When CsLiCuAgBr4 (No. 5) is calculated with GGA-PBEsol, the volume per atom is 31.1 A^3/atom.